{"compound": "zinc-blende BP", "space_group": "F-43m", "system": "Hf on B's site, charge +1, Hf relaxed off the site", "method": "DFT-r2SCAN", "Hf self-force constant along the softest principal axis [eV/Å²]": 9.2, "intermediate principal value of the onsite force-constant tensor Φ_ii of the hafnium atom [eV/Å²]": 31.3, "on-site force constant of Hf along the stiffest direction [eV/Å²]": 31.3}
{"compound": "TaI₃(ads) → TaI₂(ads) + I(ads) on ε-TaN(101̄1) (N termination)", "method": "RPBE//rev-vdW-DF2", "remark": "this method puts whole depositions too far uphill", "reaction energy at infinite separation of the adsorbed species [eV]": -0.24}
{"compound": "OH-terminated m-HfO₂(1̄11) (terminal OH: 2.3 nm⁻², bridging OH: 2.3 nm⁻²)", "system": "surface O atom (bonded to 3 Hf, and to Zr of the adsorbate; 1.3 Å below the adsorbate-free surface's top heavy atom) beside the adsorbed product of the step O-H* + Zr(NMe2)4 → O-Zr(NMe2)3* + HNMe2, θ = 0.76 nm⁻²", "method": "r²SCAN+rVV10", "remark": "the product may have lower forms", "shortest O–Hf bond length [angstrom]": 2.20, "d_max(O–Hf) [angstrom]": 2.27, "surface–adsorbate O–Zr bond length [angstrom]": 2.22}
{"compound": "gaseous AsCl2(SH)", "system": "name: dichloro(sulfanyl)arsine", "method": "ωB97M-V//ωB97X-D3(BJ)", "cation relaxation energy (E_relaxed − E_neutral geometry) [eV]": -0.32}
{"compound": "a-InGaZnO (In:Ga:Zn = 5:1:6)", "system": "O atom (neighbours Zn at 1.91 Å (which has 3 O), Ga at 2.00 Å (5 O), In at 2.20 Å (7 O), In at 2.55 Å (5 O); 2.71 Å from the defect) at an O vacancy holding one H (charge -1; as H on metal; the missing O was bonded to 3 In; nearest metals In at 1.9 Å, In at 2.2 Å, In at 2.4 Å, In at 2.5 Å and Ga at 3.6 Å)", "method": "LAK on r²SCAN geometries", "remark": "such values missed their lab check; a learned potential made the glass; it may ionize in a larger cell; metals trap two of the electrons, and in HSE06 such forms are almost never as stable as charge +1; includes a lasting rearrangement of the glass", "C_Q (e²qQ/h) of ¹⁷O [MHz]": -1.91, "quadrupolar asymmetry": 0.51}
{"compound": "the reaction AlF3* → AlF2* + F* on Rh(111)", "method": "rev-vdW-DF2", "remark": "this method puts whole depositions too far uphill", "reaction energy at infinite separation of the adsorbed species [eV]": 1.06}
{"compound": "wurtzite GaN", "space_group": "P63mc", "system": "interstitial H, charge +1, atom: N with 1 H at 1.01 Å and 3 Ga at 1.95 Å, 1.0 Å from the defect", "method": "DFT-r2SCAN", "ground-state q_Bader(N) [e]": -1.43, "N Bader charge variation ΔQ with respect to the perfect lattice [e]": 0.18}
{"compound": "O_3≡Si• defect near the SiO₂/Si(001) interface (model 2)", "system": "2.6 Å into the amorphous SiO2 from interface 1, total charge 0, reaction: Si• + H2 → Si-H + H", "method": "DFT-HSE06", "remark": "one path at one site in one model; the reactants have a lower arrangement; this method missed its lab check", "energy of the initial state with respect to the neutral dangling bond plus free H₂ [eV]": 0.31}
{"compound": "diamond (C)", "system": "molybdenum on a lattice site, spin-polarized, total moment 2 μB at charge state 0 and 1 μB at charge state -1", "method": "DFT-HSE06", "charge-state transition level (0/−1) referenced to the VBM [eV]": 4.04, "charge-state transition level (0/−1) under the CBM [eV]": 1.26}
{"compound": "CO₂ adsorbate on Ru/Si-terminated RuSi(110) in the CsCl structure", "method": "RPBE//rev-vdW-DF2", "remark": "the same calculation in rev-vdW-DF2 missed its lab check", "surface binding energy of the adsorbate, E_b (negative if bound) [eV]": 0.09, "ΔE_f (vs. H₂O(g), CH₄(g), H₂(g)) [eV]": 2.11}
{"compound": "the gas-phase silylation NbF5 + Si2Cl6 → Nb(SiCl3)F4 + SiCl3F", "method": "ωB97X-D3(BJ)", "newly formed Nb–Si bond distance in product 1 [angstrom]": 2.59, "Mayer bond index for the Nb-Si bond formed in the first product": 0.92, "Hirshfeld atomic charge of niobium in product 1 [e]": 0.95, "length of the newly formed Si–F bond in the second product [angstrom]": 1.58, "MBO of the newly formed Si–F bond in product 2": 1.18, "Hirshfeld charge at the Si center of the second product [e]": 0.42}
{"compound": "adsorbed Zn(C₂H₅)₂ on Mo(110)", "method": "rev-vdW-DF2", "remark": "this method missed its lab check on binding energies; some starts fell apart, so it may be short-lived", "harmonic ΔG_ads at 200 °C, 10 Pa [eV]": -0.46, "harmonic ΔG_ads at 300 °C, 10 Pa [eV]": -0.20, "harmonic ΔG_ads at 400 °C, 10 Pa [eV]": 0.05}